Within ωB97X-D3(BJ), gaseous AlCl(OSiH3)⁻ (singlet, anion of: chloro(siloxo)aluminium) is found to have an interatomic distance d(Al-Cl) of 2.318 angstrom, an interatomic distance d(Al-O) of 1.781 angstrom and a bond angle ∠(Cl–Al–O) of 96 degrees.